Relaxed structures from a DFT study of V on Rh's site at the 1/2⟨110⟩ edge dislocation in Rh (Fm-3m)

They can include metastable forms and reference structures, such as a clean host or a free molecule. Learned potentials proposed many of the starting structures, and made any amorphous part.

The defect in the dipole's cell (Rh743V), relaxed in PBEsol with the first 500 atoms held:
744
Lattice="41.6992 0 0 0.0692 26.1953 2.3156 0 0 9.2623" pbc="T T T"
Rh 16.78 1.034 0.742
Rh 36.153 1.019 0.745
Rh 14 1.176 0.719
Rh 38.925 1.153 0.724
Rh 0.006 1.285 0.7
Rh 11.214 1.309 0.691
Rh 2.791 1.379 0.671
Rh 5.601 1.407 0.656
Rh 8.422 1.389 0.664
Rh 30.493 7.317 0.715
Rh 33.156 7.396 0.716
Rh 35.806 7.503 0.72
Rh 38.43 7.634 0.739
Rh 25.084 0.738 0.801
Rh 27.861 0.737 0.801
Rh 22.314 0.795 0.788
Rh 30.628 0.792 0.788
Rh 19.55 0.901 0.766
Rh 33.389 0.894 0.767
Rh 14.578 7.658 0.751
Rh 12.017 7.824 0.811
Rh 41.007 7.792 0.788
Rh 1.848 7.905 0.868
Rh 4.384 7.889 0.949
Rh 9.481 7.899 0.9
Rh 6.939 7.875 0.963
Rh 7.033 3.547 1.344
Rh 12.718 3.399 1.441
Rh 1.308 3.503 1.411
Rh 9.903 3.521 1.391
Rh 4.162 3.551 1.354
Rh 23.738 2.932 1.529
Rh 26.478 2.904 1.532
Rh 29.216 2.93 1.529
Rh 20.998 3.008 1.517
Rh 31.953 3.004 1.519
Rh 18.252 3.119 1.499
Rh 34.696 3.109 1.502
Rh 37.447 3.234 1.481
Rh 15.493 3.253 1.474
Rh 40.213 3.371 1.452
Rh 31.776 9.541 1.483
Rh 34.407 9.638 1.492
Rh 37.022 9.764 1.509
Rh 13.395 9.936 1.548
Rh 39.62 9.91 1.537
Rh 34.248 16.243 1.51
Rh 36.844 16.389 1.54
Rh 0.509 10.043 1.577
Rh 3.093 10.103 1.615
Rh 5.663 10.103 1.632
Rh 8.229 10.099 1.623
Rh 10.809 10.058 1.59
Rh 39.457 16.518 1.558
Rh 0.388 16.619 1.567
Rh 10.941 16.633 1.568
Rh 3.026 16.684 1.574
Rh 5.665 16.708 1.577
Rh 8.304 16.691 1.575
Rh 5.607 5.671 1.94
Rh 2.731 5.662 2.002
Rh 8.459 5.662 1.965
Rh 11.401 5.601 2.108
Rh 16.992 5.339 2.244
Rh 35.967 5.327 2.25
Rh 14.24 5.472 2.208
Rh 38.702 5.452 2.223
Rh 41.498 5.583 2.156
Rh 7.062 25.436 2.25
Rh 22.426 5.138 2.272
Rh 25.132 5.09 2.277
Rh 27.836 5.09 2.277
Rh 30.541 5.136 2.273
Rh 19.714 5.225 2.262
Rh 33.25 5.219 2.264
Rh 33.052 11.78 2.257
Rh 35.662 11.901 2.276
Rh 38.263 12.043 2.299
Rh 12.157 12.201 2.336
Rh 40.862 12.181 2.328
Rh 35.438 18.519 2.309
Rh 38.056 18.652 2.33
Rh 1.667 18.846 2.336
Rh 40.704 18.763 2.335
Rh 4.334 18.893 2.336
Rh 7.002 18.897 2.336
Rh 9.669 18.858 2.336
Rh 34.92 25 2.33
Rh 37.693 25.135 2.309
Rh 15.367 25.154 2.306
Rh 12.598 25.284 2.283
Rh 40.458 25.262 2.287
Rh 1.52 25.368 2.266
Rh 4.286 25.429 2.251
Rh 9.834 25.385 2.261
Rh 1.765 12.274 2.36
Rh 4.365 12.309 2.383
Rh 6.959 12.308 2.386
Rh 9.555 12.281 2.368
Rh 29.353 24.784 2.384
Rh 32.139 24.871 2.355
Rh 15.391 1.105 3.046
Rh 37.538 1.086 3.05
Rh 12.607 1.247 3.021
Rh 40.314 1.221 3.028
Rh 1.398 1.339 3
Rh 4.191 1.401 2.976
Rh 7.014 1.404 2.972
Rh 9.82 1.358 2.991
Rh 29.16 7.291 3.031
Rh 31.826 7.352 3.031
Rh 34.484 7.447 3.033
Rh 15.878 7.583 3.05
Rh 37.122 7.566 3.042
Rh 34.305 14.039 3.05
Rh 26.473 0.73 3.118
Rh 20.932 0.843 3.093
Rh 23.698 0.76 3.112
Rh 29.246 0.758 3.112
Rh 32.009 0.839 3.093
Rh 18.166 0.966 3.069
Rh 34.77 0.955 3.071
Rh 13.291 7.742 3.093
Rh 39.725 7.71 3.074
Rh 0.58 7.864 3.14
Rh 36.904 14.182 3.078
Rh 39.507 14.319 3.099
Rh 0.423 14.427 3.116
Rh 10.9 14.44 3.12
Rh 3.044 14.491 3.131
Rh 5.663 14.512 3.139
Rh 8.281 14.496 3.134
Rh 36.52 20.767 3.131
Rh 39.245 20.887 3.111
Rh 0.26 20.987 3.099
Rh 11.084 21.003 3.098
Rh 2.967 21.057 3.092
Rh 5.671 21.086 3.089
Rh 8.376 21.067 3.091
Rh 3.115 7.908 3.229
Rh 10.748 7.88 3.169
Rh 33.753 20.635 3.176
Rh 5.66 7.875 3.282
Rh 8.213 7.888 3.255
Rh 2.727 3.541 3.696
Rh 5.598 3.55 3.658
Rh 8.47 3.543 3.677
Rh 11.318 3.47 3.736
Rh 25.108 2.911 3.847
Rh 27.847 2.91 3.847
Rh 22.369 2.965 3.84
Rh 30.584 2.962 3.841
Rh 19.627 3.06 3.824
Rh 33.324 3.054 3.827
Rh 16.875 3.184 3.803
Rh 36.07 3.17 3.808
Rh 14.108 3.325 3.774
Rh 38.828 3.302 3.783
Rh 41.604 3.441 3.75
Rh 33.093 9.586 3.803
Rh 35.717 9.698 3.815
Rh 38.323 9.835 3.837
Rh 35.545 16.317 3.842
Rh 1.567 23.199 3.843
Rh 9.782 23.215 3.841
Rh 4.304 23.256 3.836
Rh 7.043 23.263 3.835
Rh 12.102 10.006 3.884
Rh 40.914 9.983 3.872
Rh 1.802 10.084 3.913
Rh 4.38 10.106 3.942
Rh 6.945 10.101 3.946
Rh 9.517 10.087 3.924
Rh 38.149 16.457 3.866
Rh 40.77 16.573 3.879
Rh 1.706 16.656 3.886
Rh 4.346 16.701 3.892
Rh 6.985 16.704 3.892
Rh 9.623 16.667 3.887
Rh 32.239 22.713 3.938
Rh 35.018 22.852 3.903
Rh 37.778 22.985 3.877
Rh 12.524 23.124 3.856
Rh 40.526 23.104 3.858
Rh 9.921 5.642 4.338
Rh 4.181 5.672 4.271
Rh 7.027 5.668 4.258
Rh 1.252 5.631 4.398
Rh 15.623 5.404 4.545
Rh 12.839 5.542 4.488
Rh 40.089 5.519 4.515
Rh 23.779 5.109 4.591
Rh 26.484 5.084 4.593
Rh 29.188 5.107 4.591
Rh 21.071 5.178 4.583
Rh 31.895 5.173 4.585
Rh 18.355 5.279 4.57
Rh 34.607 5.27 4.573
Rh 37.33 5.388 4.554
Rh 34.359 11.836 4.581
Rh 36.964 11.971 4.602
Rh 39.562 12.115 4.629
Rh 34.145 18.441 4.602
Rh 36.742 18.589 4.638
Rh 39.378 18.711 4.65
Rh 16.755 25.083 4.633
Rh 36.308 25.068 4.635
Rh 13.981 25.221 4.61
Rh 39.076 25.2 4.614
Rh 0.14 25.319 4.592
Rh 11.216 25.34 4.587
Rh 2.901 25.405 4.573
Rh 5.673 25.44 4.565
Rh 8.449 25.417 4.569
Rh 0.464 12.235 4.659
Rh 10.856 12.248 4.668
Rh 3.066 12.298 4.689
Rh 5.662 12.311 4.703
Rh 8.256 12.3 4.695
Rh 0.334 18.808 4.651
Rh 11.001 18.823 4.651
Rh 3 18.874 4.652
Rh 5.669 18.9 4.652
Rh 8.336 18.883 4.652
Rh 30.748 24.82 4.686
Rh 33.53 24.933 4.658
Rh 0.006 1.285 5.331
Rh 11.214 1.309 5.322
Rh 2.791 1.379 5.302
Rh 5.601 1.407 5.287
Rh 8.422 1.389 5.295
Rh 30.493 7.317 5.347
Rh 33.156 7.396 5.347
Rh 25.084 0.738 5.432
Rh 27.861 0.737 5.432
Rh 22.314 0.795 5.419
Rh 30.628 0.792 5.419
Rh 19.55 0.901 5.397
Rh 33.389 0.894 5.398
Rh 16.78 1.034 5.373
Rh 36.153 1.019 5.376
Rh 14 1.176 5.35
Rh 38.925 1.153 5.355
Rh 35.806 7.503 5.351
Rh 38.43 7.634 5.37
Rh 14.578 7.658 5.382
Rh 12.017 7.824 5.443
Rh 41.007 7.792 5.419
Rh 35.604 14.11 5.38
Rh 38.204 14.253 5.405
Rh 40.813 14.378 5.423
Rh 1.733 14.465 5.44
Rh 9.59 14.474 5.443
Rh 37.885 20.829 5.435
Rh 40.603 20.94 5.42
Rh 1.614 21.026 5.41
Rh 9.729 21.04 5.409
Rh 12.44 20.958 5.419
Rh 4.32 21.077 5.406
Rh 7.023 21.083 5.405
Rh 1.848 7.905 5.5
Rh 9.481 7.899 5.531
Rh 4.354 14.506 5.452
Rh 6.972 14.509 5.454
Rh 35.145 20.702 5.464
Rh 4.384 7.889 5.58
Rh 6.939 7.875 5.594
Rh 1.308 3.503 6.042
Rh 7.033 3.547 5.975
Rh 9.903 3.521 6.022
Rh 4.162 3.551 5.985
Rh 20.998 3.008 6.148
Rh 18.252 3.119 6.13
Rh 34.696 3.109 6.133
Rh 37.447 3.234 6.112
Rh 15.493 3.252 6.105
Rh 12.718 3.399 6.072
Rh 40.213 3.371 6.083
Rh 31.776 9.541 6.114
Rh 34.407 9.638 6.123
Rh 37.022 9.764 6.14
Rh 34.248 16.243 6.141
Rh 5.673 23.266 6.15
Rh 23.738 2.932 6.16
Rh 26.478 2.904 6.163
Rh 29.216 2.93 6.161
Rh 31.953 3.004 6.15
Rh 13.395 9.936 6.179
Rh 39.62 9.91 6.169
Rh 0.509 10.043 6.208
Rh 3.093 10.103 6.246
Rh 10.809 10.058 6.221
Rh 36.844 16.389 6.171
Rh 39.457 16.518 6.189
Rh 0.388 16.619 6.198
Rh 10.941 16.633 6.199
Rh 3.026 16.684 6.205
Rh 5.665 16.708 6.208
Rh 8.304 16.691 6.206
Rh 33.633 22.782 6.235
Rh 36.4 22.92 6.205
Rh 39.153 23.047 6.183
Rh 13.897 23.066 6.181
Rh 0.198 23.155 6.166
Rh 2.935 23.233 6.154
Rh 8.413 23.245 6.153
Rh 11.152 23.174 6.163
Rh 5.663 10.103 6.263
Rh 8.229 10.099 6.254
Rh 2.731 5.662 6.633
Rh 5.607 5.671 6.571
Rh 8.459 5.662 6.597
Rh 11.401 5.601 6.739
Rh 14.24 5.472 6.839
Rh 41.498 5.583 6.787
Rh 22.426 5.138 6.903
Rh 25.132 5.09 6.908
Rh 27.836 5.09 6.908
Rh 30.541 5.136 6.904
Rh 19.714 5.225 6.893
Rh 33.25 5.219 6.895
Rh 16.992 5.339 6.875
Rh 35.967 5.327 6.881
Rh 38.702 5.452 6.854
Rh 33.052 11.78 6.888
Rh 35.662 11.901 6.907
Rh 38.263 12.043 6.93
Rh 35.438 18.519 6.94
Rh 37.693 25.135 6.94
Rh 15.367 25.154 6.937
Rh 12.598 25.284 6.914
Rh 40.458 25.262 6.919
Rh 1.52 25.368 6.897
Rh 4.286 25.429 6.883
Rh 7.062 25.436 6.881
Rh 9.834 25.385 6.892
Rh 12.157 12.201 6.967
Rh 40.862 12.181 6.959
Rh 1.765 12.274 6.991
Rh 4.365 12.309 7.014
Rh 6.959 12.308 7.017
Rh 9.555 12.281 6.999
Rh 38.056 18.652 6.961
Rh 1.667 18.846 6.967
Rh 40.704 18.763 6.967
Rh 4.334 18.893 6.967
Rh 7.002 18.897 6.967
Rh 9.669 18.858 6.967
Rh 29.353 24.784 7.015
Rh 32.139 24.871 6.986
Rh 34.92 25 6.961
Rh 1.398 1.339 7.631
Rh 4.191 1.401 7.607
Rh 7.014 1.404 7.603
Rh 9.82 1.358 7.622
Rh 26.473 0.73 7.749
Rh 20.932 0.843 7.724
Rh 23.698 0.76 7.743
Rh 29.246 0.758 7.742
Rh 32.009 0.839 7.724
Rh 18.166 0.966 7.7
Rh 34.77 0.955 7.702
Rh 15.391 1.105 7.677
Rh 37.538 1.086 7.681
Rh 12.607 1.247 7.652
Rh 40.314 1.221 7.659
Rh 29.16 7.291 7.662
Rh 31.826 7.352 7.662
Rh 34.484 7.447 7.663
Rh 15.878 7.583 7.681
Rh 37.122 7.566 7.673
Rh 13.291 7.742 7.723
Rh 39.725 7.71 7.705
Rh 34.305 14.039 7.682
Rh 36.904 14.182 7.709
Rh 39.507 14.319 7.73
Rh 0.423 14.427 7.747
Rh 39.245 20.887 7.742
Rh 0.26 20.987 7.73
Rh 11.084 21.003 7.729
Rh 2.967 21.057 7.723
Rh 5.671 21.086 7.721
Rh 8.376 21.067 7.722
Rh 0.58 7.864 7.771
Rh 10.748 7.88 7.8
Rh 10.9 14.44 7.751
Rh 3.044 14.491 7.762
Rh 5.663 14.512 7.77
Rh 8.281 14.496 7.765
Rh 33.753 20.635 7.808
Rh 36.52 20.767 7.763
Rh 3.115 7.909 7.86
Rh 5.66 7.875 7.913
Rh 8.213 7.888 7.885
Rh 2.727 3.541 8.327
Rh 5.598 3.55 8.288
Rh 8.47 3.543 8.308
Rh 16.874 3.183 8.434
Rh 36.07 3.17 8.439
Rh 14.108 3.325 8.405
Rh 38.828 3.302 8.414
Rh 41.604 3.441 8.381
Rh 11.318 3.469 8.366
Rh 33.093 9.586 8.434
Rh 35.717 9.698 8.446
Rh 25.108 2.911 8.478
Rh 27.847 2.91 8.478
Rh 22.369 2.965 8.471
Rh 30.584 2.962 8.472
Rh 19.627 3.06 8.455
Rh 33.324 3.054 8.457
Rh 38.323 9.835 8.468
Rh 12.102 10.006 8.515
Rh 40.914 9.983 8.503
Rh 1.802 10.084 8.544
Rh 35.545 16.317 8.473
Rh 38.149 16.457 8.497
Rh 40.77 16.573 8.51
Rh 1.706 16.656 8.517
Rh 4.346 16.701 8.523
Rh 6.985 16.704 8.523
Rh 9.623 16.667 8.518
Rh 35.018 22.852 8.534
Rh 37.778 22.985 8.508
Rh 12.524 23.124 8.487
Rh 40.526 23.104 8.489
Rh 1.567 23.199 8.474
Rh 9.782 23.215 8.472
Rh 4.304 23.256 8.467
Rh 7.043 23.263 8.466
Rh 4.38 10.106 8.573
Rh 6.945 10.101 8.577
Rh 9.517 10.087 8.555
Rh 32.239 22.713 8.569
Rh 4.181 5.672 8.902
Rh 7.027 5.668 8.889
Rh 1.251 5.631 9.029
Rh 9.921 5.642 8.969
Rh 12.839 5.542 9.119
Rh 40.089 5.519 9.145
Rh 23.779 5.109 9.221
Rh 26.484 5.084 9.224
Rh 29.188 5.107 9.222
Rh 21.071 5.178 9.214
Rh 31.895 5.173 9.216
Rh 18.355 5.279 9.201
Rh 34.607 5.27 9.204
Rh 15.623 5.404 9.176
Rh 37.33 5.388 9.185
Rh 34.359 11.836 9.212
Rh 36.964 11.971 9.233
Rh 34.145 18.441 9.233
Rh 13.981 25.221 9.241
Rh 39.076 25.2 9.245
Rh 0.14 25.319 9.223
Rh 11.216 25.34 9.218
Rh 2.901 25.405 9.204
Rh 5.673 25.44 9.196
Rh 8.449 25.417 9.2
Rh 39.562 12.115 9.259
Rh 0.464 12.235 9.29
Rh 10.856 12.248 9.299
Rh 3.066 12.298 9.32
Rh 5.662 12.311 9.334
Rh 8.256 12.3 9.326
Rh 36.742 18.589 9.269
Rh 39.378 18.711 9.28
Rh 0.334 18.808 9.282
Rh 11.001 18.823 9.282
Rh 3 18.874 9.282
Rh 5.669 18.9 9.283
Rh 8.336 18.883 9.282
Rh 30.748 24.82 9.317
Rh 33.53 24.933 9.288
Rh 16.755 25.083 9.264
Rh 36.308 25.068 9.266
Rh 35.604 14.11 10.011
Rh 38.204 14.253 10.035
Rh 1.614 21.026 10.041
Rh 9.729 21.04 10.04
Rh 12.44 20.958 10.05
Rh 4.32 21.078 10.036
Rh 7.023 21.083 10.036
Rh 40.813 14.378 10.054
Rh 1.733 14.465 10.071
Rh 4.354 14.506 10.083
Rh 6.972 14.509 10.085
Rh 9.59 14.474 10.074
Rh 35.145 20.702 10.095
Rh 37.885 20.829 10.066
Rh 40.603 20.94 10.051
Rh 36.4 22.92 10.836
Rh 39.153 23.047 10.813
Rh 13.897 23.066 10.812
Rh 0.198 23.155 10.796
Rh 2.935 23.233 10.785
Rh 8.413 23.245 10.784
Rh 11.152 23.174 10.794
Rh 5.673 23.266 10.781
Rh 33.633 22.782 10.866
Rh 22.492 7.321 0.715
Rh 25.158 7.275 0.715
Rh 27.825 7.275 0.715
Rh 19.832 7.402 0.717
Rh 17.189 7.517 0.725
Rh 21.372 16.125 1.442
Rh 29.078 16.067 1.433
Rh 21.224 9.547 1.484
Rh 23.86 9.484 1.476
Rh 26.498 9.464 1.473
Rh 29.138 9.482 1.477
Rh 18.598 9.65 1.495
Rh 15.988 9.783 1.515
Rh 31.661 16.116 1.469
Rh 18.781 16.253 1.504
Rh 16.181 16.405 1.539
Rh 13.569 16.536 1.557
Rh 25.234 18.296 2.094
Rh 27.789 18.285 2.096
Rh 22.576 11.695 2.248
Rh 25.192 11.668 2.228
Rh 27.811 11.663 2.228
Rh 30.432 11.699 2.24
Rh 22.69 18.271 2.163
Rh 30.328 18.263 2.172
Rh 20.156 18.364 2.247
Rh 19.961 11.791 2.257
Rh 17.351 11.916 2.276
Rh 14.754 12.065 2.304
Rh 32.866 18.36 2.255
Rh 17.593 18.529 2.302
Rh 14.976 18.67 2.328
Rh 12.33 18.78 2.334
Rh 18.148 25.01 2.328
Rh 23.723 24.787 2.386
Rh 26.54 24.763 2.396
Rh 20.932 24.876 2.357
Rh 23.824 7.293 3.03
Rh 26.492 7.27 3.03
Rh 21.16 7.357 3.031
Rh 18.508 7.456 3.035
Rh 21.313 13.938 3.015
Rh 23.91 13.88 2.986
Rh 26.503 13.863 2.976
Rh 29.101 13.87 2.989
Rh 31.704 13.924 3.018
Rh 18.714 14.051 3.048
Rh 16.117 14.2 3.078
Rh 13.514 14.338 3.101
Rh 16.528 20.783 3.134
Rh 13.799 20.906 3.111
Rh 19.301 20.643 3.186
Rh 22.207 20.535 3.328
Rh 30.872 20.531 3.306
Rh 25.109 20.503 3.419
Rh 27.954 20.498 3.417
Rh 25.235 16.073 3.733
Rh 27.794 16.067 3.736
Rh 22.541 9.512 3.796
Rh 25.179 9.469 3.79
Rh 27.818 9.468 3.79
Rh 30.457 9.507 3.795
Rh 19.909 9.595 3.804
Rh 17.29 9.713 3.819
Rh 14.69 9.858 3.846
Rh 22.653 16.089 3.76
Rh 30.369 16.081 3.764
Rh 20.059 16.181 3.803
Rh 32.955 16.172 3.805
Rh 17.477 16.331 3.84
Rh 14.876 16.474 3.864
Rh 12.256 16.589 3.878
Rh 20.825 22.716 3.943
Rh 18.039 22.863 3.905
Rh 15.275 23.003 3.877
Rh 23.667 22.63 4.003
Rh 26.538 22.621 4.024
Rh 29.408 22.625 3.994
Rh 23.959 18.271 4.436
Rh 26.511 18.297 4.402
Rh 29.061 18.266 4.445
Rh 26.502 11.661 4.542
Rh 29.121 11.676 4.549
Rh 21.427 18.296 4.524
Rh 31.596 18.294 4.531
Rh 21.266 11.744 4.568
Rh 23.885 11.682 4.554
Rh 31.743 11.733 4.564
Rh 18.653 11.848 4.581
Rh 16.051 11.989 4.605
Rh 13.456 12.138 4.635
Rh 18.881 18.446 4.598
Rh 16.288 18.604 4.635
Rh 13.655 18.728 4.647
Rh 22.325 24.822 4.688
Rh 25.127 24.769 4.709
Rh 27.95 24.767 4.708
Rh 19.539 24.94 4.658
Rh 22.492 7.322 5.344
Rh 25.158 7.275 5.346
Rh 27.824 7.278 5.347
Rh 19.832 7.403 5.348
Rh 22.612 13.901 5.315
Rh 25.207 13.866 5.297
Rh 27.8 13.863 5.297
Rh 30.402 13.89 5.318
Rh 33.005 13.975 5.35
Rh 17.19 7.519 5.357
Rh 20.013 13.984 5.35
Rh 17.417 14.125 5.381
Rh 14.817 14.271 5.406
Rh 12.208 14.394 5.426
Rh 15.161 20.847 5.436
Rh 32.337 20.574 5.541
Rh 17.907 20.714 5.471
Rh 20.733 20.578 5.558
Rh 23.686 20.513 5.706
Rh 26.529 20.501 5.744
Rh 29.396 20.505 5.696
Rh 21.225 9.547 6.116
Rh 23.859 9.484 6.108
Rh 26.498 9.464 6.105
Rh 29.138 9.482 6.108
Rh 18.598 9.651 6.127
Rh 15.987 9.783 6.146
Rh 21.373 16.119 6.127
Rh 23.931 16.071 6.083
Rh 26.503 16.068 6.05
Rh 29.077 16.066 6.061
Rh 31.661 16.116 6.099
Rh 18.779 16.25 6.139
Rh 16.181 16.405 6.168
Rh 13.569 16.535 6.188
Rh 19.429 22.788 6.238
Rh 16.655 22.935 6.205
Rh 25.106 22.63 6.335
Rh 27.972 22.62 6.333
Rh 22.238 22.655 6.286
Rh 30.833 22.655 6.278
Rh 25.226 18.296 6.723
Rh 27.787 18.281 6.731
Rh 22.683 18.245 6.815
Rh 30.327 18.263 6.802
Rh 22.576 11.713 6.875
Rh 25.198 11.654 6.858
Rh 27.812 11.663 6.86
Rh 30.433 11.698 6.872
Rh 19.955 11.779 6.886
Rh 17.35 11.916 6.908
Rh 14.754 12.064 6.935
Rh 20.157 18.365 6.88
Rh 32.866 18.36 6.886
Rh 17.591 18.528 6.938
Rh 14.975 18.67 6.959
Rh 12.33 18.78 6.965
Rh 23.721 24.788 7.017
Rh 26.54 24.764 7.028
Rh 20.932 24.875 6.988
Rh 18.147 25.011 6.961
Rh 23.898 13.906 7.628
Rh 26.502 13.861 7.608
Rh 29.1 13.868 7.62
Rh 31.703 13.924 7.649
Rh 23.824 7.294 7.661
Rh 26.491 7.27 7.662
Rh 21.161 7.358 7.662
Rh 18.508 7.456 7.667
Rh 18.716 14.05 7.679
Rh 21.321 13.956 7.655
Rh 16.118 14.198 7.708
Rh 13.515 14.338 7.732
Rh 13.799 20.906 7.742
Rh 19.31 20.642 7.82
Rh 16.529 20.783 7.766
Rh 30.872 20.53 7.937
Rh 22.205 20.528 7.955
Rh 27.954 20.498 8.047
Rh 25.107 20.498 8.056
Rh 22.541 9.518 8.427
Rh 25.178 9.468 8.422
Rh 27.818 9.467 8.421
Rh 30.457 9.507 8.426
Rh 19.91 9.593 8.437
V 22.662 16.119 8.386
Rh 25.194 16.067 8.365
Rh 27.799 16.066 8.367
Rh 30.365 16.08 8.395
Rh 20.106 16.173 8.43
Rh 32.95 16.172 8.436
Rh 17.29 9.713 8.451
Rh 14.69 9.858 8.477
Rh 17.475 16.331 8.471
Rh 14.882 16.473 8.495
Rh 12.261 16.589 8.509
Rh 18.04 22.862 8.535
Rh 15.275 23.003 8.507
Rh 23.664 22.627 8.63
Rh 29.408 22.625 8.624
Rh 20.829 22.716 8.573
Rh 26.535 22.62 8.657
Rh 26.513 18.295 9.03
Rh 23.966 18.247 9.077
Rh 21.433 18.276 9.141
Rh 29.062 18.268 9.076
Rh 21.269 11.749 9.195
Rh 23.883 11.687 9.179
Rh 26.5 11.662 9.172
Rh 29.121 11.676 9.18
Rh 31.743 11.733 9.195
Rh 18.656 11.85 9.212
Rh 16.052 11.989 9.236
Rh 31.596 18.294 9.163
Rh 18.883 18.445 9.229
Rh 13.456 12.137 9.266
Rh 16.289 18.605 9.267
Rh 13.656 18.729 9.279
Rh 22.326 24.823 9.319
Rh 25.127 24.768 9.341
Rh 27.951 24.767 9.339
Rh 19.539 24.94 9.288
Rh 22.612 13.923 9.931
Rh 25.207 13.866 9.927
Rh 27.801 13.865 9.925
Rh 30.402 13.889 9.949
Rh 20.014 13.986 9.979
Rh 33.005 13.975 9.981
Rh 17.417 14.127 10.009
Rh 14.818 14.271 10.037
Rh 12.208 14.394 10.057
Rh 17.91 20.714 10.1
Rh 15.161 20.847 10.067
Rh 20.734 20.592 10.2
Rh 32.336 20.574 10.172
Rh 23.664 20.505 10.335
Rh 29.397 20.506 10.327
Rh 26.531 20.501 10.373
Rh 23.928 16.08 10.658
Rh 26.505 16.071 10.677
Rh 16.655 22.935 10.836
Rh 22.24 22.663 10.919
Rh 30.832 22.656 10.909
Rh 19.432 22.788 10.869
Rh 25.099 22.622 10.965
Rh 27.973 22.619 10.964
